Calculated properties

WMoSe3S (P-6m2)
functional: r2SCAN+rVV10
convex hull distance ΔE_hull: 11 meV atom⁻¹
atomisation energy per atom: 5.01 eV atom⁻¹
density: 7.60 g/cm³
E_form (SOC): -0.736 eV atom⁻¹

BaNbVO6 (P3, #143), hole-type charge carriers
functional: r2SCAN with spin–orbit coupling
thermopower S with 1e+18 carriers/cm³ at 600 K: 772 μV K⁻¹
thermopower S with 1e+19 carriers/cm³ at 600 K: 574 μV K⁻¹
thermopower S with 1e+20 carriers/cm³ at 600 K: 380 μV K⁻¹
thermopower S with 1e+21 carriers/cm³ at 600 K: 207 μV K⁻¹

W6PCl17 (C2, #5)
functional: r2SCAN+U+rVV10 and PBEsol+U
elastic stiffness constant C46: 1.9 GPa

BaGa2As2 (P21/c, #14), temperature: 300 K
functional: r2SCAN+rVV10
phonon frequency below which 50% of the heat is carried: 34 cm^-1
phonon frequency below which 90% of the heat is carried: 83 cm^-1

MnTiO3-II
functional: r2SCAN+U
one-dimensional rms displacement of Mn atoms at 0 K: 0.044 Å
one-dimensional rms displacement of Ti atoms at 0 K: 0.038 Å
one-dimensional rms displacement of O atoms at 0 K: 0.055 Å

tavorite-type Fe(SO4)(OH) (C2/c)
functional: r2SCAN+U
remark: has imaginary modes
most negative phonon frequency: -157 cm^-1
highest phonon frequency ω_max: 3702 cm^-1
frequency of the highest longitudinal optical (LO) mode at the Γ point: 3702 cm^-1

MgRh4Ga3 (R-3m, #166)
functional: DFT-r2SCAN
resistivity ρ at 300 K: 4 μΩ-cm

AgAl(SO4)2 (C2/m, #12), hole-type charge carriers
functional: HSE06 with spin–orbit coupling
thermopower S with 1e+18 carriers/cm³ at 900 K: 810 μV K⁻¹
thermopower S with 1e+19 carriers/cm³ at 900 K: 612 μV K⁻¹
thermopower S with 1e+20 carriers/cm³ at 900 K: 413 μV K⁻¹
thermopower S with 1e+21 carriers/cm³ at 900 K: 211 μV K⁻¹

Au2InGaSe4 (I-4)
functional: r2SCAN+rVV10
remark: has imaginary modes
most negative phonon frequency: -28 cm^-1

DyCo3B2 (P6/mmm)
functional: DFT-r2SCAN
Dy-projected ⟨ω_ph⟩: 119 cm^-1
Co-projected ⟨ω_ph⟩: 238 cm^-1
B-projected ⟨ω_ph⟩: 509 cm^-1

Ag2MgSnS4 (I-4, #82), temperature: 300 K
functional: DFT-r2SCAN
phonon frequency at 50% of cumulative κ_lat (grain size 100 nm): 29 cm^-1
phonon frequency at 90% of cumulative κ_lat (grain size 100 nm): 104 cm^-1

MgCoGaO4 (P4122, #91), temperature: 300 K
functional: r2SCAN+U
lattice heat conductivity: 53 W/m-K
k_L (no isotope scattering): 54 W/m-K
lattice thermal conductivity at a grain size of 100 nm: 19 W/m-K
phononic thermal diffusivity: 18 mm²/s
C_V/V: 2.99 MJ/(m³ K)
C_v-weighted anharmonic phonon linewidth as % of frequency: 0.41

BaAgAuSe2 (Cmme), electrons
functional: HSE06 with spin–orbit coupling
thermopower S with 1e+18 carriers/cm³ at 900 K: -660 μV K⁻¹
thermopower S with 1e+19 carriers/cm³ at 900 K: -464 μV K⁻¹
thermopower S with 1e+20 carriers/cm³ at 900 K: -272 μV K⁻¹
thermopower S with 1e+21 carriers/cm³ at 900 K: -114 μV K⁻¹

D019 ZrNi3 (P63/mmc)
functional: DFT-r2SCAN
298 K rms displacement ⟨u_c²⟩^(1/2) of zirconium atoms: 0.067 Å
√⟨u_⊥c²⟩ of Zr at 298 K: 0.062 Å
298 K rms displacement ⟨u_c²⟩^(1/2) of nickel atoms: 0.068 Å
√⟨u_⊥c²⟩ of Ni at 298 K: 0.071 Å

B19 WIr (Pmma, #51), W 4f photoelectron line, reference: tungsten, in space group 229
functional: DFT-r2SCAN
electron binding energy with the Fermi level taken as zero: 31.01 eV
chemical shift of the core level: -0.39 eV
ΔBE (initial-state contribution): -0.20 eV
core-level shift due to final-state effects: -0.19 eV

ZrPtGe (F-43m, #216)
functional: DFT-r2SCAN
electron–LO-phonon coupling constant α_e: 0.285
polaron binding energy E_pol (electron): 7.5 meV
electron polaron mass: 1.2 mₑ
hole polaron coupling constant (Froehlich alpha): 0.235
hole polaron binding energy: 6.2 meV
polaron effective mass m_p* (holes): 0.76 mₑ